Calculated properties

Rh4LiSn7 [C2/m] (close pair) was studied in DFT-r2SCAN (remark: doubtful), where its pair interaction energy (negative = attractive) equals 0.213 eV.
Within DFT-r2SCAN, Li3Tl12S2F13 [P1] (close pair) (remark: doubtful: the cells may differ in a second way, such as a distortion that only some of them made, so their differences needn't come from the stated change) is found to have a pair interaction energy (negative = attractive) of -3.296 eV.
Nb5PdSe8 [Pm] (far pair) was studied in PET-OMat-S (machine-learned potential), where its pair interaction energy (negative = attractive) equals -0.002 eV.
NiZr6Si5 [C2/m, no. 12] (close pair) was studied in DFT-PBEsol (remark: doubtful), where its pair interaction energy (negative = attractive) equals 0.978 eV.